{"formula": "Ti(N(CH3)2)Cp adsorbed on Si-terminated C49-TiSi2(021) (axes a < c < b)", "xc": "rev-vdW-DF2", "remark": "this method missed its lab check; some starts fell apart, so it may be short-lived", "E_f (vs. Ti(s), CH4(g), NH3(g), H2(g)) [eV]": 4.37}
{"formula": "AlH(N(CH3)2) adsorbed on Al-terminated θ-CuAl2(001)", "xc": "rev-vdW-DF2", "remark": "this method missed its lab check", "E_f (vs. Al(s), CH4(g), NH3(g), H2(g)) [eV]": 0.40}
{"formula": "CH2NCH(ads) on Ir(111)", "xc": "RPBE//rev-vdW-DF2", "remark": "the same calculation in rev-vdW-DF2 missed its lab check", "formation energy taking CH4(g), NH3(g) and H2(g) as reference states [eV]": 3.16}
{"formula": "SiI2N(CH3)2/TaSi2(10-12) (Si-terminated)", "xc": "optB88-vdW//rev-vdW-DF2", "remark": "the same calculation in rev-vdW-DF2 missed its lab check", "formation energy against CH4(g), NH3(g), SiH4(g), HI(g) and H2(g) [eV]": -1.83}
{"formula": "Mo(N(CH3)2)3 adsorbed on Mo(321)", "xc": "rev-vdW-DF2", "remark": "this method missed its lab check", "E_f (vs. Mo(s), CH4(g), NH3(g), H2(g)) [eV]": 2.61}
{"formula": "substitutional N at the O site in low-density amorphous InGaZnO4 (ρ = 4.75 g/cm³)", "case": "at an O site originally bonded to Ga at 1.80 Å, Zn at 1.91 Å, Zn at 2.10 Å, Fermi level at the conduction band minimum, against ½N2 and ½O2", "xc": "HISS", "remark": "a learned potential made the glass; not checked against measurements, and a related check on crystals missed; a single hole may be bound too weakly; one site in one model", "defect formation energy, q = 0 [eV]": 4.54}
{"formula": "O2 interstitial in amorphous In-Ga oxide with a cation ratio of In:Ga = 2:1", "case": "at a site beside a void where it rests at charge 0 as a triplet O2 molecule, with O bonded to Ga at 2.33 Å, and O bonded to In at 2.41 Å, Fermi level at the conduction band minimum, against O2 gas", "xc": "HSE06 hybrid DFT", "remark": "a learned potential made the glass; not checked against measurements, and a related check on crystals missed; without dispersion; one site in one model; includes a lasting rearrangement of the glass", "defect formation energy, q = -2 [eV]": 0.54}
{"formula": "Ta((CH3)3CN) adsorbed on Al-terminated Al3Ta(110)", "xc": "RPBE//rev-vdW-DF2", "remark": "the same calculation in rev-vdW-DF2 missed its lab check", "E_f (vs. Ta(s), CH4(g), NH3(g), H2(g)) [eV]": 4.32}
{"formula": "an O vacancy near the interface of amorphous ZrO2 on amorphous Al2O3", "case": "0.6 Å into the amorphous ZrO2 from interface 2, at a site bonded to 1 Al + 3 Zr, Fermi level at the VBM of amorphous ZrO2, against O2 molecules", "xc": "HISS", "remark": "one site in one model; a nearby site is lower; a lower state of another sort isn't counted; a lower structure may be missing; not checked against measurements", "formation energy (q = +2) [eV]": -1.75}
{"formula": "C2H5(ads) on Rh(211)", "xc": "RPBE//rev-vdW-DF2", "remark": "the same calculation in rev-vdW-DF2 missed its lab check", "formation energy referenced to gas-phase CH4 and H2 [eV]": 1.36}
{"formula": "Co(CO)3 adsorbed on the Co/Si termination of CoSi(100)", "xc": "rev-vdW-DF2", "remark": "this method missed its lab check; some starts fell apart, so it may be short-lived", "E_f (vs. Co(s), CH4(g), H2O(g), H2(g)) [eV]": 3.54}
{"formula": "Cl on O's site in amorphous In-Ga-Zn oxide (In:Ga:Zn = 1:1:4)", "case": "mean over sites, Fermi level at the conduction band minimum, against ½Cl2 and ½O2", "xc": "DD-PBE0", "remark": "a learned potential made the glass; not checked against measurements; some of its traps are shallow in r2SCAN, and may ionise in a larger cell", "defect formation energy, q = -1 [eV]": 2.43}
{"formula": "holes self-trapped as a peroxide in the +2 charge state in amorphous indium zinc oxide (In:Zn atomic ratio 2:1)", "case": "mean over sites at the top of the valence band, Fermi level at the conduction band minimum, against the perfect film", "xc": "HSE06 hybrid DFT", "remark": "a learned potential made the glass; not checked against measurements, and a related check on crystals missed", "defect formation energy, q = +2 [eV]": 2.19}
{"formula": "Hf(NH2)Cl2 adsorbed on the Hf/N termination of HfN(100)", "xc": "RPBE//rev-vdW-DF2", "remark": "the same calculation in rev-vdW-DF2 missed its lab check", "E_f (vs. Hf(s), HCl(g), NH3(g), H2(g)) [eV]": -4.47}
{"formula": "F interstitial in amorphous In-Ga-O (In:Ga = 1:5)", "case": "at a site where it rests at charge -1 as a fluoride ion, with F bonded to Ga at 1.93 Å, Ga at 1.99 Å, Fermi level at the conduction band minimum, against ½F2", "xc": "HSE06 (relaxed in HSE06)", "remark": "a learned potential made the glass; not checked against measurements; one site in one model", "defect formation energy, q = -1 [eV]": -3.56}
{"formula": "Ru(CH3NC(CH3)NCH2)(Me-amd)(CO)2 adsorbed on Al-terminated RuAl(100)", "case": "Me-amd: N,N'-dimethylacetamidinate", "xc": "r²SCAN+rVV10//rev-vdW-DF2", "remark": "the same calculation in rev-vdW-DF2 missed its lab check; some starts fell apart, so it may be short-lived", "formation energy relative to Ru(s), CH4(g), NH3(g), H2O(g) and H2(g) [eV]": 11.05}
{"formula": "Ti(C2H4)F3/Al3Ti(110) (Al-terminated)", "xc": "optB88-vdW//rev-vdW-DF2", "remark": "the same calculation in rev-vdW-DF2 missed its lab check", "E_f (vs. Ti(s), CH4(g), HF(g), H2(g)) [eV]": -4.89}
{"formula": "COOH adsorbed on the NiSi (010) facet terminated by nickel and silicon (b axis shortest, c axis longest)", "xc": "RPBE//rev-vdW-DF2", "remark": "the same calculation in rev-vdW-DF2 missed its lab check", "formation energy taking H2O(g), CH4(g) and H2(g) as reference states [eV]": 1.85}
{"formula": "fluorine incorporated in place of oxygen in an amorphous In-Zn-O network (In-to-Zn ratio of 1 to 2)", "case": "at an O site originally bonded to Zn at 1.88 Å, Zn at 1.92 Å, Zn at 1.94 Å, Zn at 2.12 Å, Fermi level at the conduction band minimum, against ½F2 and ½O2", "xc": "r2SCAN meta-GGA", "remark": "a learned potential made the glass; not checked against measurements; one site in one model", "defect formation energy, q = +1 [eV]": -1.53}
{"formula": "SiF(CH3)2(ads) on Ru(0001)", "xc": "r²SCAN+rVV10//rev-vdW-DF2", "remark": "the same calculation in rev-vdW-DF2 missed its lab check", "ΔE_form (ref. CH4(g), SiH4(g), HF(g), H2(g)) [eV]": -2.32}
{"formula": "F_O defect in a-In-Ga-Zn-O with a cation ratio of In:Ga:Zn = 3:1:2", "case": "at an O site originally bonded to In at 2.10 Å, In at 2.18 Å, In at 2.21 Å, In at 2.27 Å, Fermi level at the conduction band minimum, against ½F2 and ½O2", "xc": "r2SCAN meta-GGA", "remark": "a learned potential made the glass; not checked against measurements; one site in one model; in a larger cell the conduction band may take its electrons; includes a lasting rearrangement of the glass", "defect formation energy, q = -1 [eV]": 1.50}
{"formula": "V_O near the SiO2/4H-SiC(11-20) interface", "case": "1.7 Å into the amorphous SiO2 from interface 2, at a site bonded to 2 Si, Fermi level at the VBM of 4H-SiC, against O2 molecules", "xc": "HISS", "remark": "one site in one model; not checked against measurements", "formation energy (q = 0) [eV]": 5.93, "formation energy (q = -1) [eV]": 9.79}
{"formula": "nitrogen incorporated in place of oxygen in an amorphous Ga-Zn-O network (Ga-to-Zn ratio of 1 to 5)", "case": "at an O site originally bonded to Zn at 1.89 Å, Zn at 1.94 Å, Zn at 1.96 Å, Zn at 2.19 Å, Fermi level at the conduction band minimum, against ½N2 and ½O2", "xc": "DD-PBE0", "remark": "a learned potential made the glass; not checked against measurements, and a related check on crystals missed; a single hole may be bound too weakly; one site in one model", "defect formation energy, q = 0 [eV]": 4.48}
{"formula": "Ta(NH2)(HI)I3(ads) on nitrogen-terminated ε-TaN(10-11)", "xc": "rev-vdW-DF2", "remark": "this method missed its lab check; some starts fell apart, so it may be short-lived", "E_f (vs. Ta(s), HI(g), NH3(g), H2(g)) [eV]": -7.47}